At the PET-MAD-S 1.6 (machine-learned potential) level, δ-AuSn [P63/mmc] (-1.5% biaxial strain in the (11-20) plane) (remark: without LO-TO splitting) shows an ω_max(Γ) of 171 1/cm.
According to MACE-MPA-0 (machine-learned potential), Al3 Pt2 [P-3m1] (biaxially strained by -1.6% in the (0001) plane) (remark: without LO-TO splitting) has an ω_max(Γ) of 337 1/cm.
At the GGA-PBE level, rocksalt MgSe (ε_[110] = -0.75%, uniaxial) (remark: without LO-TO splitting) shows an ω_max(Γ) of 178 1/cm.
At the SevenNet-l3i5 (machine-learned potential) level, SmO [Fm-3m] (remark: without LO-TO splitting) shows an ω_max(Γ) of 278 1/cm.
At the PET-OMat-S (machine-learned potential) level, Al1 As1 Ga2 P2 [P3m1] (remark: without LO-TO splitting) shows an ω_max(Γ) of 424 1/cm.
According to PET-OMat-S (machine-learned potential), Al2 Ni1 Ru1 [P4/mmm] (biaxially strained by +1% in the (001) plane) (remark: without LO-TO splitting) has an ω_max(Γ) of 388 1/cm.
At the PET-OMat-S (machine-learned potential) level, Co2 O1 S1 [P-6m2] (remark: without LO-TO splitting) shows an ω_max(Γ) of 360 1/cm.
According to GGA-PBE, ordered GaAs0.75P0.25 [P-43m] (in the In4As3P lattice) (remark: doubtful; without LO-TO splitting) has an ω_max(Γ) of 219 1/cm.